EAM (force field) run on Au3CuNi8 (space group P-6m2) finished: lowest optical phonon frequency at Γ (imaginary shown as negative) = -63.66 cm-1
mBEEF run on B2In2PSb3 (space group R3m) finished: D(E) averaged from about 0.4 eV below to about 0.4 eV above E_F = 0.335 states/eV per atom
HSE run on AsMn2Na3O6 (space group C2/m) finished: theoretical density = 4.370 g cm⁻³, average nearest-neighbor distance ⟨d_NN⟩ = 2.035 Å, lattice parameter a = 5.373 Å, lattice parameter b = 9.275 Å, c = 5.644 Å, conventional unit-cell parameter β = 109.1 deg
rVV10+U run on Pr2SiZn (space group P4/mmm) (remark: doubtful) finished: D(E) averaged from about 0.2 eV below to about 0.2 eV above E_F = 0.492 states/eV per atom
r²SCAN run on SrB6 (strontium hexaboride) (space group Pm-3m) finished: lattice parameter a = 4.191 Å, theoretical density = 3.439 g cm⁻³, average nearest-neighbor distance ⟨d_NN⟩ = 1.902 Å [expt.: a = 4.2 Å (CaB6 type (D21)), density 3.39 g/cm³ (288 K)]
HSE06+D3(BJ) run on PtS4V (space group Cm), magnetic ordering: 120° spiral finished: highest spin magnetic moment among all atomic sites = 1.104 μB
r²SCAN run on Al4Cu3Pt9 (space group Amm2) finished: D(E) averaged from about 0.4 eV below to about 0.4 eV above E_F = 0.335 states/eV per atom
GGA-PBEsol run on Al3Ga2Hg3Pd (space group P-62m) finished: theoretical density = 9.220 g cm⁻³, average nearest-neighbor distance ⟨d_NN⟩ = 2.698 Å, lattice parameter a = 7.129 Å, c = 3.799 Å, Hg-site bond length averaged over the 11 nearest neighbours = 3.016 Å